1. α-GeTe (space group R3m), +1% uniaxial strain along [11-20]: WC strain energy 0.577 meV per atom, axial stress under uniaxial loading (tensile positive) 0.772 GPa
2. LiZrPtGa (space group F-43m), +4.5% biaxial strain in the (001) plane: LAK strain energy 34.56 meV per atom, mean in-plane stress (negative in compression) 7.311 GPa
3. tetragonal Rb2In2PbSn (space group #99), [001]–[110] shear strain: +3.6%: DFT (PBEsol) strain energy 1.015 meV per atom, tangential stress 0.260 GPa
4. zinc blende CdTe (space group #216), uniaxial strain ε = -1.6% along [110]: bond-order (force field) strain energy 1.198 meV per atom, axial stress under uniaxial loading (tensile positive) -0.700 GPa